Calculated properties

1. clean Si(001)-2×1 at an in-plane strain of −1.5%, reaction SiH4(g) → SiH3* + H* (dissociative adsorption) at the two atoms of one dimer (bare Si and bare Si), 2.29 nm² cell: rev-vdW-DF2//r2SCAN+rVV10 (remark: not checked against measurements) adsorption energy before reaction, E(adsorbed) − E(separated) -0.36 eV, ΔE_rxn from the separated reactants to the product -2.02 eV